Computed values

ordered Hf₀.₅Zr₀.₅O₂ (Pc), complex of a Sr substitutional on Hf and a W substitutional on Hf, polar orthorhombic phase, alternating Hf/Zr (001) layers, charge state +1, S = 1/2, approximately C1 symmetry by DD-PBE0 on HSE06 geometries (remark: this charge is never the stable one) → combined contribution of all hafnium atoms to the net spin magnetisation -0.02 electrons, combined contribution of all oxygen atoms to the net spin magnetisation 1.00 electrons, combined contribution of all strontium atoms to the net spin magnetisation 0.02 electrons, combined contribution of all tungsten atoms to the net spin magnetisation 0.00 electrons, combined contribution of all zirconium atoms to the net spin magnetisation -0.01 electrons
monoclinic hafnium oxide, complex of an In substitutional on Hf and a Zr substitutional on Hf, defect charge 0, electron spin 1/2, point symmetry ~C1 by DD-PBE0 on HSE06 geometries → combined contribution of all hafnium atoms to the net spin magnetisation -0.03 electrons, combined contribution of all indium atoms to the net spin magnetisation 0.00 electrons, combined contribution of all oxygen atoms to the net spin magnetisation 1.03 electrons, combined contribution of all zirconium atoms to the net spin magnetisation 0.00 electrons
baddeleyite (zirconia), complex of a Hf substitutional on Zr and a Ta substitutional on Zr, defect charge 0, electron spin 1/2, point symmetry ~C1 by PBEsol on HSE06 geometries → combined contribution of all hafnium atoms to the net spin magnetisation 0.00 electrons, combined contribution of all oxygen atoms to the net spin magnetisation 0.28 electrons, combined contribution of all tantalum atoms to the net spin magnetisation 0.47 electrons, combined contribution of all zirconium atoms to the net spin magnetisation 0.25 electrons
zircon-type hafnium silicate, La substitutional on Hf, net charge +1, spin quantum number 1, approx. C1 local symmetry by HSE06 (remark: the defect's images may have set the spin's place) → combined contribution of all hafnium atoms to the net spin magnetisation -0.04 electrons, combined contribution of all lanthanum atoms to the net spin magnetisation 0.01 electrons, combined contribution of all oxygen atoms to the net spin magnetisation 2.06 electrons, combined contribution of all silicon atoms to the net spin magnetisation -0.03 electrons